Calculated properties

Q: What does DFT (r2SCAN) give for NbRhIrPt (Pmmm)?
A: The interband ε$_{2}$ averaged over 800–2500 nm is 34.

Task: estimate the DFT (r2SCAN) result for SrCoPdAl$_{5}$ (Imm2).
Answer: interband ε$_{2}$ averaged over 800–2500 nm 35

Task: estimate the DFT (r2SCAN) result for BaRh$_{6}$Bi$_{4}$ (P-6m2).
Answer: interband ε$_{2}$ averaged over 800–2500 nm 33

Q: What does DFT (r2SCAN) give for Ta$_{5}$Ru$_{4}$Rh (P4/mmm)?
A: The interband ε$_{2}$ averaged over 800–2500 nm is 42.

Task: estimate the DFT (r2SCAN) result for RhPt$_{6}$Zn (P4/mmm).
Answer: interband ε$_{2}$ averaged over 800–2500 nm 61

Q: What does DFT (r2SCAN) give for Ta$_{2}$Co$_{2}$Zn (P4/mbm)?
A: The interband ε$_{2}$ averaged over 800–2500 nm is 37.

Task: estimate the DFT (r2SCAN) result for Pd3Cu7 (C2/m).
Answer: interband ε$_{2}$ averaged over 800–2500 nm 29

Task: estimate the DFT (r2SCAN) result for Sc$_{3}$Rh$_{2}$Zn (P4/mmm).
Answer: interband ε$_{2}$ averaged over 800–2500 nm 28

Task: estimate the DFT (r2SCAN) result for Sr$_{2}$PtCu$_{3}$Sb$_{4}$ (P-4m2).
Answer: interband ε$_{2}$ averaged over 800–2500 nm 30

Q: What does DFT (r2SCAN) give for Sc6P2Te3S (C2/m)?
A: The interband ε$_{2}$ averaged over 800–2500 nm is 9.6.

Task: estimate the DFT (r2SCAN) result for LaYRh$_{2}$In$_{4}$ (Amm2).
Answer: interband ε$_{2}$ averaged over 800–2500 nm 31

Task: estimate the DFT (r2SCAN) result for Y$_{4}$Ir$_{2}$Zn (R-3m).
Answer: interband ε$_{2}$ averaged over 800–2500 nm 24

Task: estimate the DFT (r2SCAN) result for Mn$_{7}$ZnN$_{2}$ (P4/mmm).
Answer: interband ε$_{2}$ averaged over 800–2500 nm 23

Task: estimate the DFT (r2SCAN) result for Ti4CuZnN2 (P-6m2).
Answer: interband ε$_{2}$ averaged over 800–2500 nm 37

Q: What does DFT (r2SCAN) give for Sc$_{2}$Ga$_{2}$Sn (P4/mbm)?
A: The interband ε$_{2}$ averaged over 800–2500 nm is 43.

Task: estimate the DFT (r2SCAN) result for YZn3Ga2 (C2/m).
Answer: interband ε$_{2}$ averaged over 800–2500 nm 37

Task: estimate the DFT (r2SCAN) result for MoB$_{2}$ (P6$_{3}$/mmc).
Answer: interband ε$_{2}$ averaged over 800–2500 nm 44

Q: What does DFT (r2SCAN) give for MgRuB$_{4}$ (Pbam)?
A: The interband ε$_{2}$ averaged over 800–2500 nm is 15.

Q: What does r2SCAN+rVV10 give for TaSe$_{5}$ (Cmcm)?
A: The interband ε$_{2}$ averaged over 800–2500 nm is 21.

Task: estimate the DFT (r2SCAN) result for NaHg$_{6}$F$_{12}$ (R-3).
Answer: interband ε$_{2}$ averaged over 800–2500 nm 1.2

Task: estimate the DFT (r2SCAN) result for ordered Ti$_{2}$CSe$_{0.5}$S$_{0.5}$ (P-6m2).
Answer: interband ε$_{2}$ averaged over 800–2500 nm 36

Q: What does DFT (r2SCAN) give for ErNiSi$_{3}$ (Cmmm)?
A: The interband ε$_{2}$ averaged over 800–2500 nm is 21.

Q: What does DFT (r2SCAN) give for Sr$_{2}$Sc$_{4}$As$_{3}$O$_{2}$ (I4/mmm)?
A: The interband ε$_{2}$ averaged over 800–2500 nm is 12.

Q: What does DFT (r2SCAN) give for CaY3Ag4 (P4/mmm)?
A: The interband ε$_{2}$ averaged over 800–2500 nm is 24.